First-principles data

With r2SCAN ΔSCF on HSE06 geometries, we obtain for an N atom (bonded to 4 Ga at 1.94 to 1.99 Å; 3.1 Å from the defect's centre; 6.0 Å into the GaN from the interface at the N face (000-1) of GaN) at an N vacancy (charge 0; spin moment 1 μB; 6.0 Å into the GaN from the interface at the N face (000-1) of GaN) in a stack of Si3N4 on the polar faces of GaN (remark: atoms' shifts narrowly missed their lab check; one small model of the interface; the mean of any spin-split line) a core-level N 1s binding-energy shift (relative to the mean line inside the GaN without the defect) of -0.01 eV.
With HSE06 on r2SCAN geometries, we obtain for the nearest metal to an H on metal at an O vacancy holding two H (charge 0) in amorphous gallium zinc oxide with an atomic Ga:Zn ratio of 2:1 (remark: such values missed their lab check; a learned potential made the glass) a size of the quadrupole coupling C_Q of ⁷¹Ga (mean over 15 sites where that is Ga) of 20.2 MHz, a size of the quadrupole coupling C_Q of ⁷¹Ga (lowest of 15 sites where that is Ga) of 7.5 MHz, a size of the quadrupole coupling C_Q of ⁷¹Ga (highest of 15 sites where that is Ga) of 35.0 MHz and a scatter (1σ) of the size of the quadrupole coupling C_Q of ⁷¹Ga (over 15 sites where that is Ga) of 6.8 MHz.
With r2SCAN+rVV10//rev-vdW-DF2, we obtain for Al(CH3CH(CH2)CH3)3I adsorbed on Al-terminated D0₂₃-ZrAl3(110) (remark: the same calculation in rev-vdW-DF2 missed its lab check; an adsorbate has partly split) a formation energy (against Al(s), CH4(g), HI(g) and H2(g)) of 5.71 eV.
Calculations on an O atom (bonded to 3 Zn at 1.89 to 1.91 Å) in amorphous In-Ga-Zn-O (In:Ga:Zn = 2:1:3) (defect-free, quenched sample 7) with LAK on r2SCAN geometries (remark: such values missed their lab check; a learned potential made the glass) yield a quadrupole coupling C_Q of ¹⁷O of 4.20 MHz.
With harmonic transition-state theory on RPBE//rev-vdW-DF2, we obtain for the reaction hfac* + CH3OH* → Hhfac* + CH3O* on Ir(100) (Hhfac: hexafluoroacetylacetone (enol), hfac: hexafluoroacetylacetonate) a log10 of the forward rate constant in s⁻¹ (200 °C, per site at unit coverages) of 3.9, a log10 of the forward rate constant in s⁻¹ (300 °C, per site at unit coverages) of 5.2, a log10 of the forward rate constant in s⁻¹ (400 °C, per site at unit coverages) of 6.1 and a log10 of the backward rate constant in s⁻¹ (300 °C, per site at unit coverages) of 5.7.
Calculations on a single Co adatom on Ta(110) with Cu in a quarter of its top layer with transition-state theory on PBEsol with r2SCAN+rVV10's prefactor (remark: not checked against measurements; the adatom is metastable, as it's lower once it enters or rearranges the surface; functionals disagree on its spin; the added element's arrangement is assumed) yield a rate per path of hopping in the easiest direction (25 °C) of 0.015 s⁻¹, a rate per path of hopping in the easiest direction (100 °C) of 12 s⁻¹, a rate per path of hopping in the easiest direction (250 °C) of 27000 s⁻¹ and a rate per path of hopping in the easiest direction (400 °C) of 1.9e+06 s⁻¹.
With hybrid DFT (HSE06), we obtain for the vacancy–zinc complex (V_Ga–Zn_Ga) in wurtzite GaN [#186] (charge -1, spin 3/2, about C1 symmetry, nucleus: Zn with 4 N at 1.97 to 2.04 Å, part of the defect, 1.97 Å from the atom with the most spin) (remark: the isotropic part lacks core polarization) an isotropic ⁶⁷Zn hyperfine coupling a of -6.76 MHz and an axial ⁶⁷Zn hyperfine coupling b (A∥ = a + 2b) of -0.71 MHz.
Calculations on Cd on Ga's site in zinc-blende GaSb [F-43m] with r2SCAN+rVV10 with HSE06 band edges (remark: this method missed its lab check) yield a highest stable charge of 0.00 e and a lowest stable charge of -1 e.